{"compound": "Si–O bond cleavage in SiF₃-OSiH₃ (a cluster model of SiO₂) by H₃PO₄ in aqueous solution", "system": "1 M etchant, 3 more waters treated explicitly, associative channel", "method": "LC-ωPBE-D3(BJ)/SMD//B3LYP-D4", "remark": "this method missed its lab check", "ΔG(INT1, adduct) at 25 °C relative to separated reactants [kJ/mol]": 7.9}
{"compound": "Si–O bond scission in Si(OH)₂F-OSi(OH)₃, a molecular model of SiO₂, via acidic hydrolysis with H₃O⁺ in water", "system": "1 M etchant, 4 more waters treated explicitly, associative channel", "method": "ωB97M-V/C-PCM//B3LYP-D4", "remark": "this method missed its lab check; a structure keeps a stray imaginary mode; probably too high, as the hydronium must stay beside the bond", "ΔG(INT1, adduct) at 25 °C relative to separated reactants [kJ/mol]": 48.3}
{"compound": "aqueous-phase splitting by the HF₂⁻ ion of the In–N linkage in the [In(OH)₃–NH₂]⁻ cluster representing InN at high pH", "system": "3 additional explicit water molecules, 1 M etchant, pathway in which the metal first binds the incoming group", "method": "LC-ωPBE-D3(BJ)/SMD//B3LYP-D4", "remark": "this method missed its lab check; continuum solvation is poor at so high a charge; includes the metal's uptake of water; the metal may hold too few waters", "Gibbs energy change at 25 °C from the separated reactants to the first intermediate (bond uncleaved, metal bearing a new group other than water) [kJ/mol]": -70.1}
{"compound": "HF₂⁻ attack on a SiF₃-OSiH₃ cluster representing SiO₂ with Si–O bond rupture in aqueous medium", "system": "no further explicit waters, etchant at 1 mol/L, associative path", "method": "PBE0-D3(BJ)/SMD//B3LYP-D4", "remark": "this method missed its lab check; with so few waters the separated reactants lie too high, so the etchant seems too reactive", "ΔG(INT1, adduct) at 25 °C relative to separated reactants [kJ/mol]": -24.5, "ΔG(separated reactants → TS2) for Si–F bond formation with transfer of H at 25 °C [kJ/mol]": 37.5, "ΔG of the second intermediate vs. separated reactants (adduct, 25 °C) [kJ/mol]": -31.6, "G(TS3, Si-O breaking) − ΣG(isolated reactants) at 25 °C [kJ/mol]": -24.8, "ΔG(separated reactants → product complex) at 25 °C [kJ/mol]": -44.5}
{"compound": "the aqueous cleavage of the Si-O bond of SiF3-OPO(OH)2 (a cluster model of phosphosilicate glass) by acid hydrolysis with H3O⁺", "system": "3 further explicit waters, etchant at 1 mol/L, associative path", "method": "PBE0-D3(BJ)/SMD//B3LYP-D4", "remark": "this method missed its lab check; probably too high, as the hydronium must stay beside the bond", "ΔG(INT1, adduct) at 25 °C relative to separated reactants [kJ/mol]": 4.7}